DFT results

a-SiO2 (1.4 free OH nm⁻²), etch step (*O)Si(OH)3 + H2O(g) → *OH + Si(OH)4(g) (H2O breaking the last Si-O back bond; once the site has reacted with 2 H2O), at the silicon atom originally bound to oxygen at 1.61, 1.63, 1.63 and 1.63 Å, with the 1.63 Å bond being cleaved, 1.45 nm² slab model
functional: transition-state theory on RPBE//r2SCAN+rVV10
remark: r2SCAN+rVV10 missed its lab check on barriers; one patch of a glass that a learned potential made; one site of one small amorphous model; the reference surface relaxed to a lower form; the surface is metastable, as it has a lower form
log10 reaction rate (s⁻¹ per free site, from gas, 1 Torr, 25 °C): -21.7
log10 reaction rate (s⁻¹ per free site, from gas, 1 Torr, 250 °C): -11.8
log10 reaction rate (s⁻¹ per free site, from gas, 1 Torr, 600 °C): -6.4
base-10 logarithm of the first-order rate constant in s⁻¹ for reaction of the adsorbed reactant at 25 °C: -16.5
base-10 logarithm of the first-order rate constant in s⁻¹ for reaction of the adsorbed reactant at 250 °C: -4.4
base-10 logarithm of the first-order rate constant in s⁻¹ for reaction of the adsorbed reactant at 600 °C: 2.0